According to r2SCAN meta-GGA, CsScSTe (R3m, No. 160) has a static dielectric constant κ of 15.1.

At the DFT (PBEsol) level, Mg5SSe4 (Immm) shows a static dielectric constant κ of 17.4.